At the MS2 level, tungsten aluminum carbide (W8Al3C) (space group P422, #89) (remark: doubtful: it includes the strain energy of another functional's geometry) shows a ΔE_f of 0.33 eV atom⁻¹.
According to PBEsol, the Pt-Mg compound Pt5Mg (space group P4/mmm, #123) has a ΔE_f of -0.26 eV atom⁻¹.
According to PBEsol, strontium lanthanum silver selenide (SrLaAgSe3) (space group Cmcm, #63) has a ΔE_f of -1.56 eV atom⁻¹.
At the PET-OMat-S (machine-learned potential) level, thallium niobium selenide (Tl3NbSe4) (space group I-43m, #217) shows a ΔE_f of -0.59 eV atom⁻¹.
At the r2SCAN level, ScZrN2 (space group R-3m) shows a ΔE_f of -2.11 eV atom⁻¹.
According to HSE06, Hg3S2Se (space group P63mc) (remark: doubtful: it includes the strain energy of another functional's geometry) has a ΔE_f of -0.26 eV atom⁻¹.
At the PBEsol level, KScS2 (space group R-3m) shows a ΔE_f of -1.80 eV atom⁻¹.
According to HSE06, rubidium zinc chloride (Rb2ZnCl4) (space group I4/mmm, #139) has a ΔE_f of -1.74 eV atom⁻¹.